DFT results

titanium disilicide, slab model of the (001) surface, thickness: approx. 7 Å
functional: DFT-PBE
D(E) averaged from about 0.2 eV below to about 0.2 eV above E<sub>F</sub>: 0.453 states/eV per atom

TaWMo (space group I4mm), (1 0 0) facet, 9.5-Å-thick slab
functional: DFT (LDA)
D(E) averaged from about 0.2 eV below to about 0.2 eV above E<sub>F</sub>: 0.957 states/eV per atom